DFT results

Q: What does Boltzmann equation in r2SCAN give for RhTaO4 (I4_1md, no. 109) (temperature: 300)?
A: The r2SCAN direction-averaged lattice thermal conductivity κ_L at 300 K is 14.8 W/(m K), the κ_lat along the lowest-conductivity axis (T = 300 K, BTE, r²SCAN) is 14.68 W/(m K), the r2SCAN Boltzmann-transport lattice thermal conductivity anisotropy (highest/lowest direction) at 300 K is 1.02, the average phonon linewidth-to-frequency ratio at 300 K from the Boltzmann transport equation with r2SCAN is 1.04 % and the off-diagonal share of the lattice thermal conductivity at 300 K from r2SCAN Boltzmann transport is 2.58 %.

Q: What does Boltzmann equation in r2SCAN give for majindeite (Mg2Mo3O8) (temperature: 300)?
A: The r2SCAN direction-averaged lattice thermal conductivity κ_L at 300 K is 19.0 W/(m K), the κ_lat along the lowest-conductivity axis (T = 300 K, BTE, r²SCAN) is 12.10 W/(m K), the r2SCAN Boltzmann-transport lattice thermal conductivity anisotropy (highest/lowest direction) at 300 K is 1.85, the average phonon linewidth-to-frequency ratio at 300 K from the Boltzmann transport equation with r2SCAN is 0.78 % and the off-diagonal share of the lattice thermal conductivity at 300 K from r2SCAN Boltzmann transport is 1.82 %.